orthorhombic KRbPdH<sub>2</sub> in Cmcm was studied in LDA (remark: doubtful: it includes the strain energy of another functional's geometry), where its ΔE<sub>mix</sub> vs. I4/mmm Rb<sub>2</sub>PdH<sub>2</sub> and I4/mmm K<sub>2</sub>PdH<sub>2</sub> equals 4.684 meV per atom.